Formula, Space group, Case, Theory, Remark, Result
BeAg2SnSe4, I-4, -, PBEsol, -, atomic volume 23.8 Å3/atom
RhNi3, P63/mmc, -, r²SCAN, -, atomic volume 11.5 Å3/atom
In2AlPSb2, I-4m2, -, HSE06, -, calculated minimum vertical band gap 0.892 eV
LiAgSO4, I-4, "(100) surface, 10.1-Å-thick slab", r²SCAN, -, valence band maximum below the vacuum level 6.91 eV
Pb3SnSSe3, Amm2, "neutral tin antisite on the sulfur site, 32-site supercell, all Δμ = 0 relative to the elemental phases", PBEsol, -, formation energy 2.27 eV
Ga3AlP3Sb, R3m, "(11-20) surface, 4.0-Å-thick slab", mBEEF, -, E_vac − E_CBM 3.75 eV
Fr2WOCl5, I4mm, -, HSE06, -, DOS within ~0.2 eV of E_F 0.486 states/eV per atom
TaPtCuZn, F-43m, -, OFR2, doubtful: it includes the strain energy of another functional's geometry, ΔH_f -0.31 eV/atom